DFT results

| formula | space group | case | functional | remark | result |
|---|---|---|---|---|---|
| ScGe3 | Cmcm | (001) surface, 3.8 Å film | DFT-HSE06 | doubtful: it includes the strain energy of another functional's geometry | surface energy per unit area 0.9 J m⁻² |
| Hf₄PtAu₇Al₄ | Imm2, No. 44 | middle pair | DFT-r2SCAN | - | D(E) averaged from about 0.4 eV below to about 0.4 eV above EF 0.272 states/eV per atom |
| BaInVF₆ | P3m1, No. 156 | - | DFT-r2SCAN | - | largest local spin magnetic moment μ_spin 1.635 μ_B |
| Mg₂HfPd₉ | P4/mmm, No. 123 | neutral Pd-on-Mg antisite (Pd_Mg), 48-atom cell | r2SCAN+SOC | - | D(E) averaged from about 0.4 eV below to about 0.4 eV above EF 0.733 states/eV per atom |
| CuFeSb | R3m, No. 160 | substitutional Co on the Cu site (Co_Cu) (8-fold site), 1 in 8 | DFT-PBEsol | doubtful | M_tot per cell 16.26 μ_B |
| Ba2HgS3 | Pnma | - | DD-r2SCANH | - | calculated largest Eg near the Fermi energy 2.830 eV; calculated energy gap between occupied and unoccupied states 2.830 eV |
| Ti₂ZnGe₃ | Amm2, No. 38 | - | DFT-PBEsol | - | lowest q = 0 optical phonon frequency ν_opt (minus sign if imaginary) 91.49 cm^-1 |
| Y4Au5In | P4/mmm | (110) surface, 7.5 Å film | HSE03 | doubtful: it includes the strain energy of another functional's geometry | surface energy per unit area 0.9 J m⁻² |
| TiAgAl₂ | P4/mmm, No. 123 | neutral Ti-on-Al antisite (Ti_Al), 32-atom cell, from the pure elements | SCAN+rVV10 | doubtful: it includes the strain energy of another functional's geometry | defect formation energy 0.5 eV |
| MoPt2Si3 | Pmc21 | Ir substituting for Pt (10-fold site), 1 in 8 | optB88-vdW | doubtful: it includes the strain energy of another functional's geometry | energy of substitution 0.0 eV |
| C14 Laves phase ScTc₂ | P6₃/mmc, No. 194 | neutral missing Tc atom (V_Tc) (6-fold site), 36-atom cell | HSE12 | - | D(E) averaged from about 0.4 eV below to about 0.4 eV above EF 0.618 states/eV per atom |
| Ti₆V₆Cr₂Cu | Fmmm, No. 69 | - | DFT-PBEsol | - | enthalpy of formation 0.0 eV atom⁻¹ |